{"compound": "reaction Ir(acac)3(g) + 3 chd(g) → Ir(s) + 7/2 C6H6(g) + 6 CH3CHO(g)", "system": "acac: acetylacetonate, chd: 1,3-cyclohexadiene", "method": "ωB97M(2) with measured sublimation enthalpies", "remark": "the same calculation in ωB97M-V missed its lab check", "ΔHr at 298 K [eV]": 0.87}
{"compound": "[As(C₆H₄O₂)₂(OH)₂]- in aqueous media", "system": "octahedral, singlet, ligand bound by 4 phenolic O; ligand, in any protonation state: catecholate", "method": "ωB97M-V/SMD//B3LYP-D4 with 12 explicit outer waters", "net intrinsic atomic orbital charge of the outer-sphere water molecules [e]": -0.20}
{"compound": "the aqueous cleavage of the Si-O bond of Si(OSiH3)F2-OSiH3 (a cluster model of SiO2) by H3PO4", "system": "3 further explicit waters, etchant at 1 mol/L, associative path", "method": "LC-ωPBE-D3(BJ)/SMD//B3LYP-D4", "remark": "this method missed its lab check", "ΔG of the first intermediate (adduct) vs. separated reactants at 25 °C [kJ/mol]": 26.3, "Gibbs free energy change from the isolated reactants to the second transition state (hydrogen transfer) at 25 °C [kJ/mol]": 46.7, "second-intermediate free energy referenced to the free reactants (adduct, 25 °C) [kJ/mol]": 48.1, "relative Gibbs energy of intermediate 3 (adduct, 25 °C, separated reactants = 0) [kJ/mol]": 54.1}
{"compound": "clean m-HfO₂(001)", "system": "Si atom (bonded to 4 O, and to O of the surface) of intact adsorbed Si(OEt)4, coverage = 0.95/nm2", "method": "r2SCAN on r2SCAN+rVV10 geometries", "remark": "the surface is metastable, as it has a lower form; partly dissociated, with a bond stretched by over 18%; at best metastable, as a reacted form is lower", "Bader charge on Si in the ground state [e]": 3.19, "final-state Bader charge of Si, including the core-hole charge [e]": 3.31, "number of electrons gained by the adsorbate on core-hole formation from Bader analysis, which overestimates the charge transfer": 0.30}
{"compound": "Sc-substituted polar orthorhombic Hf₀.₅Zr₀.₅O₂ with Sc on 12.5% of cation sites and 3.12% of the O sites vacant to compensate it", "system": "(001)-oriented film at 0% biaxial strain, single Hf₁₄Zr₁₄Sc₄O₆₂ special quasirandom structure, lowest unconstrained polarization-switching path found for 32 formula units", "method": "HSE06 on r2SCAN+rVV10 geometries", "remark": "not checked against measurements", "activation barrier for ferroelectric switching [meV per formula unit]": 23.2}
{"compound": "α-cristobalite SiO2(101) with 4.9 single silanols per nm²", "system": "reaction O-GaEt(OH)* + H2O → O-Ga(OH)2* + C2H6 (co-reactant's ligand exchange; following O-H* + GaEt3 → O-GaEt2* + C2H6 and then O-GaEt2* + H2O → O-GaEt(OH)* + C2H6; the grafted Ga is bonded to one O and one OH of the surface), 1.63 nm² cell", "method": "r2SCAN+rVV10", "Ga–O interatomic distance for the new bond in the product structure [Å]": 1.80, "H–O interatomic distance for the new bond in the product structure [Å]": 0.98}
{"compound": "amorphous In-Ga-O with In:Ga = 1:5", "system": "Ga atom (bonded to 6 O; to 5 O without the defect; 2.57 Å from the defect) at interstitial H (charge -1; as a hydroxyl; nearest metals Ga at 2.6 Å, In at 2.7 Å, Ga at 2.8 Å, Ga at 3.1 Å and Ga at 3.2 Å)", "method": "HSE06 on r2SCAN geometries", "remark": "such values missed their lab check; a learned potential made the glass; metals trap two of the electrons, and in HSE06 such forms are almost never as stable as charge +1; includes a lasting rearrangement of the glass", "⁷¹Ga C_Q [MHz]": 4.1}
{"compound": "fluorinated monoclinic HfO2(-111), with 18.3 F per nm²", "system": "top Hf atom (originally bonded to 6 F; already out on the surface, 6.3 Å from its lattice site) carrying 4 NH2 (the surface has 4 F fewer), in a rebuilt form of the surface, 1.31 nm² cell", "method": "r2SCAN+rVV10", "remark": "the surface has many rebuilt forms, and lower ones may exist; the surface is metastable, as it has a lower form", "Bader charge of the Hf atom [e]": 2.62, "total ligand charge from Bader analysis [e]": -2.24, "outward atomic displacement of Hf [Å]": -0.63, "length of the shortest bond between Hf and a surface atom [Å]": 2.23, "number of remaining Hf–surface bonds": 1}
{"compound": "amorphous Ga-Zn-O with Ga:Zn = 1:2", "system": "Zn atom (bonded to 4 O; 2.83 Å from the defect) at interstitial H (charge -1; as a hydroxyl; nearest metals Zn at 2.5 Å, Ga at 2.5 Å, Zn at 2.6 Å, Ga at 2.7 Å and Zn at 2.8 Å)", "method": "r2SCAN", "remark": "such values missed their lab check; a learned potential made the glass; it may ionize in a larger cell; metals trap two of the electrons, and in HSE06 such forms are almost never as stable as charge +1", "⁶⁷Zn quadrupole coupling constant (C_Q) [MHz]": 21.2, "electric field gradient asymmetry parameter": 0.87}
{"compound": "RuAl", "space_group": "No. 221", "system": "Sn randomly substituted for Al, concentration 24% on the aluminum sublattice, 11.8 per 100 sites overall", "method": "PBEsol", "mass density [g/cm3]": 8.92, "volume change relative to the perfect crystal with the same number of lattice sites (uncertainty at least 0.5 percentage points) [%]": 5.6}
{"compound": "the reaction SiCl2* → SiCl* + Cl* on Sc/Si-terminated ScSi(010) (axes c < a < b)", "method": "r2SCAN+rVV10//rev-vdW-DF2", "remark": "the same calculation in rev-vdW-DF2 missed its lab check; the saddle is mainly another motion than the bond's breaking", "Ea from the adsorbed reactant [eV]": 0.01, "energy of the activated complex relative to the reactant in the gas phase [eV]": -3.42}
{"compound": "bare tetragonal SrTiO3(001), SrO-ended", "system": "ordered monolayer of the phosphonic acid C6H7O3P (R-PO(OH)2 → RPO3H* + H*, R = phenyl, H* on a surface anion), 3.3 molecules/nm², 1 per cell", "method": "rev-vdW-DF2", "remark": "this kind of calculation missed its lab check; protons moved, so the layer isn't quite the equation's product", "monolayer height, measured from the uncoated surface's highest atom to the molecules' highest atom with H omitted [Å]": 6.9}
{"compound": "Ta2C", "space_group": "P-3m1", "system": "interstitial In", "method": "r2SCAN", "remark": "not checked against measurements; it pushes an atom of C off its site", "solution energy of In relative to bulk In [eV]": 9.07}
{"compound": "Ge(100)-p(2×2) + 4.7 I/nm², adsorbed on the bare buckled-dimer surface", "system": "reaction 1/2 I2(g) → I(surface), periodic surface cell, 1.28 nm² in area", "method": "rev-vdW-DF2//r2SCAN+rVV10", "remark": "r2SCAN+rVV10 missed its lab check on metals", "average reaction energy from zero to this coverage [eV]": -1.42, "average reaction energy from 3.1 per nm² to this coverage [eV]": -1.32}
{"compound": "*MoOCl₄ → *MoOCl₃ + *Cl on CH₃*-precovered Mo(321), 7.2 CH₃* nm⁻²", "system": "slab area 1.11 × 10⁻¹⁴ cm² per cell", "method": "rev-vdW-DF2", "remark": "this method missed its lab check on clean surfaces' barriers; the saddle has no imaginary mode on a rigid slab; the layer rearranges into a higher form than its reference, and a lower one may exist; the search may have missed a lower arrangement of the layer; any barrier to entering the layer is left out", "energy of the activated complex relative to the reactant in the gas phase [eV]": -3.00}
{"compound": "SiO₂/Si(001)", "system": "Si dangling bond (backed by three O) with added S (charge -1; 2.9 Å into the amorphous SiO2 from the interface; nearest its centre are S at 1.0 Å, Si at 1.0 Å and O at 2.3 Å) in a stack", "method": "PBEsol on HSE06 geometries", "remark": "atoms' shifts narrowly missed their lab check; one small model of the interface", "defect-induced initial-state ΔEB(Si 2p) for one atom at a distance of 1.0 Å from the defect center [eV]": -1.07, "defect-induced O 1s XPS binding energy shift in the initial-state approximation, averaged over the 2 atoms forming the lower-valued of 2 sets located 2.3 Å from the center of the defect [eV]": -1.15, "defect-induced chemical shift of the oxygen 1s binding energy (initial state, one atom, higher-valued of 2 environments at 2.3 Å from the defect centre) [eV]": -1.00, "defect-induced initial-state ΔEB(O 1s) for one atom at a distance of 3.3 Å from the defect center [eV]": -1.13, "defect-induced O 1s core-level binding energy shift (initial-state approximation, single atom at 3.6 Å from the defect centre, 3rd highest in value of 3 groups there) [eV]": -0.56, "initial-state O 1s core-level shift (CLS) in binding energy due to the defect for a single atom at 3.6 Å from its centre (2nd highest in value of 3 inequivalent sites there) [eV]": -0.48}